formula	symmetry	case	theory	mean O 1s BE (with core hole) [eV]	range of O 1s core-level binding energies across sites [eV]
scheelite-type BaWO4	#88	element: O	r2SCAN, with a core hole	527.93	0.00
GaNb3O9	#26	element: O	r2SCAN, with a core hole	527.87	0.90
Pb2P3O10	#8	element: O	r2SCAN, with a core hole	528.62	2.27
VMo2O6	#136	-	r2SCAN, with a core hole	529.53	0.11